PET-OMAD-S (machine-learned potential) gives ordered AlP0.8As0.2 (I-4m2, tetragonal) (-3.6% uniaxial strain along [100], other dimensions held) an energy relative to the unstrained cell of 12.73 meV/atom and a uniaxial stress, positive in tension of -5.492 GPa. SevenNet-l3i5 (machine-learned potential) predicts that PbTe (P63/mmc, hexagonal) (-1.6% uniaxial strain along [11-20]) has an energy relative to the unstrained cell of 0.992 meV/atom and a uniaxial stress, positive in tension of -0.560 GPa. r2SCAN+D3(BJ) predicts that Cu2SiO3 (Cmc21, orthorhombic) (+0.8% biaxial strain in the (100) plane) has an energy relative to the unstrained cell of 1.723 meV/atom and a mean in-plane stress, positive in tension of 2.791 GPa. EAM (force field) gives body-centered cubic Nb (-2% biaxial strain in the (001) plane) an energy relative to the unstrained cell of 11.31 meV/atom and a mean in-plane stress, positive in tension of -5.217 GPa. DFT-r2SCAN predicts that Föppl-structure LiO (+1.6% biaxial strain in the (10-10) plane) has an energy relative to the unstrained cell of 1.641 meV/atom and a mean in-plane stress, positive in tension of 2.902 GPa. DFT (LDA) predicts that TeSe2 (R-3m) (+1.5% uniaxial strain along [1-100]) has an energy relative to the unstrained cell of 1.045 meV/atom and a uniaxial stress, positive in tension of 0.992 GPa. DFT-PBEsol predicts that Sr2HfPtO6 (C2/m, monoclinic) (+1.5% biaxial strain in the (001) plane) has an energy relative to the unstrained cell of 4.272 meV/atom and a mean in-plane stress, positive in tension of 3.555 GPa. GFN1-xTB (tight binding) predicts that zinc-blende GaN (-1% biaxial strain in the (110) plane) has an energy relative to the unstrained cell of 1.650 meV/atom and a mean in-plane stress, positive in tension of -2.078 GPa.